Relaxed structures from a DFT study of Mn substituting for Al at the Σ3 (112)[1-10] symmetric tilt grain boundary in CsCl-type IrAl

They can include metastable forms and reference structures, such as a clean host or a free molecule. Learned potentials proposed many of the starting structures, and made any amorphous part.

A slab (Al79Ir80Mn, net moment 4.3 μB), relaxed in r2SCAN with the first 24 atoms held:
160
Lattice="8.4672 5.1851 0 -8.4672 5.1851 0 0 0 36.31" pbc="T T F"
Al -0.002 0.932 17.431
Ir -4.236 3.514 17.407
Ir -0.002 3.514 17.407
Ir 4.231 3.514 17.407
Al -4.236 6.117 17.431
Al -0.002 6.117 17.431
Al 4.231 6.117 17.431
Ir -0.002 8.699 17.407
Ir -2.119 1.817 18.763
Ir 2.114 1.817 18.763
Al -6.353 4.407 18.77
Al -2.119 4.407 18.77
Al 2.114 4.407 18.77
Al 6.348 4.407 18.77
Ir -2.119 7.002 18.763
Ir 2.114 7.002 18.763
Al -0.002 0.924 20.101
Ir -4.236 3.503 20.126
Ir -0.002 3.503 20.126
Ir 4.231 3.503 20.126
Al -4.236 6.109 20.101
Al -0.002 6.109 20.101
Al 4.231 6.109 20.101
Ir -0.002 8.688 20.126
Al -6.35 5.962 6.499
Al -2.116 5.962 6.499
Al 2.118 5.962 6.499
Al 6.351 5.962 6.499
Ir -2.117 3.366 6.651
Ir 2.116 3.366 6.651
Ir -2.117 8.551 6.651
Ir 2.116 8.551 6.651
Al -4.236 4.295 7.505
Al -0.002 4.295 7.505
Al 4.232 4.295 7.505
Al -0.002 9.48 7.505
Ir 0 1.654 7.675
Ir -4.233 6.839 7.675
Ir 0 6.839 7.675
Ir 4.234 6.839 7.675
Al -2.119 2.572 8.922
Al 2.114 2.572 8.922
Al -2.119 7.757 8.922
Al 2.114 7.757 8.922
Ir -6.354 5.168 8.963
Ir -2.12 5.168 8.963
Ir 2.113 5.168 8.962
Ir 6.347 5.168 8.963
Al -0.003 0.873 10.07
Al -4.237 6.059 10.07
Al -0.003 6.058 10.07
Al 4.23 6.058 10.07
Ir -4.237 3.472 10.155
Ir -0.004 3.472 10.155
Ir 4.23 3.472 10.154
Ir -0.004 8.657 10.155
Al -6.353 4.33 11.348
Al -2.12 4.33 11.349
Al 2.114 4.33 11.348
Al 6.347 4.33 11.349
Ir -2.121 1.735 11.371
Ir 2.113 1.735 11.371
Ir -2.121 6.92 11.371
Ir 2.113 6.92 11.371
Ir -0.004 0.029 12.586
Al -4.237 2.618 12.553
Al -0.003 2.618 12.553
Al 4.23 2.618 12.553
Ir -4.238 5.214 12.586
Ir -0.004 5.214 12.586
Ir 4.229 5.214 12.586
Al -0.003 7.803 12.553
Ir -2.12 3.486 13.797
Ir 2.113 3.486 13.797
Al -6.354 6.075 13.802
Al -2.12 6.075 13.802
Al 2.113 6.075 13.802
Al 6.347 6.075 13.802
Ir -2.12 8.671 13.797
Ir 2.113 8.671 13.797
Ir -0.003 1.77 14.999
Al -4.237 4.362 15.017
Al -0.003 4.362 15.017
Al 4.23 4.362 15.017
Ir -4.237 6.955 14.999
Ir -0.003 6.955 14.999
Ir 4.23 6.954 14.999
Al -0.003 9.547 15.017
Ir -6.353 5.23 16.248
Ir -2.12 5.23 16.248
Ir 2.114 5.23 16.248
Ir 6.348 5.231 16.248
Al -2.12 2.632 16.271
Al 2.114 2.632 16.271
Al -2.119 7.817 16.271
Al 2.114 7.817 16.271
Al -2.119 2.625 21.268
Al 2.115 2.625 21.27
Ir -6.354 5.226 21.279
Ir -2.119 5.226 21.278
Ir 2.114 5.226 21.278
Ir 6.347 5.226 21.278
Al -2.12 7.81 21.27
Al 2.114 7.81 21.269
Ir -0.003 1.752 22.533
Al -4.237 4.349 22.51
Al -0.003 4.348 22.513
Al 4.23 4.348 22.513
Ir -4.237 6.94 22.535
Ir -0.004 6.937 22.533
Ir 4.23 6.938 22.532
Al -0.005 9.533 22.513
Ir -2.121 3.484 23.722
Ir 2.113 3.484 23.725
Al -6.354 6.067 23.748
Al -2.12 6.067 23.748
Al 2.113 6.066 23.747
Al 6.347 6.066 23.747
Ir -2.122 8.669 23.725
Ir 2.112 8.669 23.722
Ir -4.238 5.186 24.937
Ir -0.003 5.183 24.944
Ir 4.229 5.186 24.942
Ir 8.461 5.183 24.944
Al -4.237 2.597 24.965
Al -0.004 2.596 24.966
Al 4.23 2.601 24.982
Al -0.003 7.78 24.966
Ir -2.121 1.736 26.154
Ir 2.108 1.734 26.158
Al -6.357 4.322 26.235
Al -2.118 4.322 26.235
Al 2.119 4.324 26.245
Al 6.34 4.324 26.244
Ir -2.116 6.92 26.158
Ir 2.113 6.921 26.154
Ir -4.237 3.437 27.339
Ir 0.001 3.431 27.348
Ir -0.009 8.617 27.348
Al -0.011 0.831 27.394
Ir 4.229 3.434 27.367
Al -4.237 6.017 27.372
Al 0.005 6.016 27.394
Al 4.23 6.013 27.395
Ir -6.359 5.098 28.629
Ir -2.111 5.097 28.629
Ir 2.125 5.117 28.639
Ir 6.339 5.116 28.637
Al -2.109 2.562 28.791
Al 2.137 2.564 28.793
Al -2.142 7.748 28.791
Al 2.101 7.748 28.79
Ir 0.012 1.645 29.659
Ir -4.235 6.713 29.654
Ir -0.016 6.829 29.66
Ir 4.229 6.843 29.653
Al -4.235 4.198 29.825
Al 0.013 4.237 29.808
Al -0.015 9.422 29.807
Mn 4.234 4.174 29.989
